formula & symmetry & theory & hole effective mass (harmonic mean over directions) [m_0] & polycrystalline shear modulus in the Voigt-Reuss-Hill approximation [GPa] & Hill-averaged Young's modulus [GPa] & stiffness matrix element C11 [GPa] & stiffness matrix element C12 [GPa] \\
\hline
NaLi2LaP2 & P-3m1 & DFT (LDA) & 0.474 & 47.95 & 113.2 & 131.8 & 28.30 \\